Calculated properties

| compound | symmetry | theory | remark | ΔE_f [eV atom⁻¹] | expt. |
|---|---|---|---|---|---|
| Nb2VCN2 | Immm, #71 | MACE-MPA-0 (machine-learned potential) | - | -0.81 | - |
| HfTiWC | P-6m2 | MACE-MPA-0 (machine-learned potential) | - | -0.30 | - |
| HgZn3S4 | Cm | SevenNet-0 (machine-learned potential) | - | -0.61 | - |
| ordered PdGe0.5Si0.5 | Cm, #8 | PET-OMat-S (machine-learned potential) | - | -0.48 | - |
| GeSiAs2O | Cc, #9 | SevenNet-l3i5 (machine-learned potential) | - | -0.51 | - |
| GeNb3C3Sn | P3m1, #156 | PET-OMat-S (machine-learned potential) | doubtful: it includes the strain energy of another functional's geometry | 0.23 | - |
| SnGe2S3 | P3m1 | r²SCAN | doubtful: it relaxed to a cell whose proportions differ from the given one's by over 8% | -0.24 | - |
| ordered Hg0.5Zn0.5In2O4 | F-43m, #216 | PBE | - | -1.34 | - |
| Zr2NiAuIn | Cmmm | PBEsol | - | -0.59 | - |
| BaC2 | C2/c, #15 | PET-OMAD-S (machine-learned potential) | - | 0.15 | BaC2 (I4/mmm): formation enthalpy -17.7 kcal/mol (298 K) |
| AuAgK4P2 | Cm, #8 | PET-MAD-S 1.6 (machine-learned potential) | - | -0.54 | - |
| LaFeO2S | P4/mmm | PBE | - | -1.68 | - |
| CdYCsN2 | P-4m2, #115 | TPSS | doubtful: it includes the strain energy of another functional's geometry | -0.34 | - |
| AlYP2 | P3m1, #156 | PET-OMat-S (machine-learned potential) | - | -0.74 | - |
| ordered Cs0.6Rb0.4Cl | P4/mmm, #123 | r2SCAN+D4 | doubtful: it includes the strain energy of another functional's geometry | -2.24 | - |
| MgCaS2 | Fd-3m, #227 | LDA | doubtful: it includes the strain energy of another functional's geometry | -2.04 | - |